{"compound": "α-quartz SiO2(0001) with 9.7 geminal silanols per nm²", "system": "recoil ejection of OH from the surface, kick along the outward normal to the group OH as a whole, which has 1 O-Si bond to the surface and whose O lies 0.01 Å below the highest atom, 1.44 nm² cell at 0 K", "method": "r2SCAN molecular dynamics", "remark": "not checked against measurements", "outward kinetic energy left to the OH once it has escaped (estimated after a recoil of 8.136 eV) [eV]": 0.39, "outward kinetic energy left to the OH once it has escaped (estimated after a recoil of 9.208 eV) [eV]": 1.62}